Simulation summary

crystal; symmetry; functional; remark; result
YSbO2S; P2_1/m, monoclinic; r2SCAN; -; ΔHf -2.23 eV per atom
ZnMnIn4Se8; P-4, tetragonal; r²SCAN+rVV10 shifted to the HSE06 gap; -; "computed absorption threshold measured from the band-gap energy 0.06 eV; optical absorption edge at 10 μm⁻¹ (direct transitions only) 2.96 eV; α_direct at λ = 589 nm 2.1 per μm; ideal PCE at 0.5 μm absorber thickness (direct transitions only) 21.1 %"
LaZn2Ga2; I4/mmm, tetragonal; r2SCAN; -; "rigidity modulus 52.9 GPa; tensile modulus 130 GPa; Poisson's ratio ν 0.23; crystal density 6.97 g/cc; hydrostatic bulk modulus 80.2 GPa; Ranganathan–Ostoja-Starzewski anisotropy index 0.40"
Sr6YGa(BO3)6; R-3, rhombohedral; HSE06; -; "computed direct band gap 6.60 eV; computed band gap with SOC 6.53 eV"
Sr5BiNi2O10; I4/mmm; r²SCAN+U; -; magnetic moment per atom 0.06 μB/atom
Ho5V2O12; P-1, triclinic; HSE06; 4f levels left out; computed energy gap 1.80 eV
YAuS2; P63/mmc; r²SCAN+rVV10; -; atomic volume 26.3 Å^3/atom
C2H3KN10O3; P21/c; r²SCAN+rVV10; -; conduction-band effective mass 19.00 m_0